Simulation summary

* 2×1 reconstruction of the clean Si(001) surface, reaction P(SiH3)3(g) → P(SiH3)2* + SiH3* (dissociative adsorption; the two halves go to the two atoms of one dimer) at whichever two nearby dimer atoms give the lowest path (bare Si and bare Si), slab model with a 2.36 nm² lateral cell: r2SCAN+rVV10 change in activation energy on including ZPE, with the adsorbed state as the initial state -0.04 eV, zero-point vibrational energy (ZPVE) correction to the TS energy, relative to the separated reactants 0.02 eV, zero-point vibrational contribution to ΔE_ads in the pre-reaction state 0.05 eV, ΔE_ZPE of the product state, referenced to the separated reactants 0.04 eV